When a (001)-oriented polar orthorhombic Hf$_{0.5}$Zr$_{0.5}$O$_2$ film (space group Pca2_1) between two short-circuited TaC(110) electrodes (cation-ordered monodomain film of 8 cation layers, rocksalt TaC electrodes strained to the film lattice, sharp interfaces, P relative to cubic fluorite) is calculated with r²SCAN+rVV10 (remark: not checked against measurements), the minimum principal strain of the electrode matched to the film (tensile positive) is -3.8 % and the major principal strain imposed on the electrode to fit the film (positive in tension) is -2.1 %.
When a short-circuited NbN(111)/Al$_{0.86}$Sc$_{0.14}$N(0001)/NbN(111) capacitor with a wurtzite film and N-terminated electrodes (film thickness 8 cation layers, ordered zigzag chains of the minor cation, B1-NbN constrained to the film's in-plane lattice, one domain) is calculated with r²SCAN+rVV10 (remark: not checked against measurements), the minimum principal strain of the electrode matched to the film (tensile positive) is 1.6 % and the major principal strain imposed on the electrode to fit the film (positive in tension) is 1.9 %.
When a shorted Al$_{0.86}$B$_{0.14}$N thin-film capacitor (wurtzite structure, (0001) orientation) with WN(0001) electrodes terminated by nitrogen (single-domain ordered alloy film of 8 cation planes, less abundant cation in zigzag chains, atomically sharp contacts to NiAs-type WN strained to the film) is calculated with r²SCAN+rVV10 (remark: not checked against measurements), the minimum principal strain of the electrode matched to the film (tensile positive) is -5.5 % and the major principal strain imposed on the electrode to fit the film (positive in tension) is -5.2 %.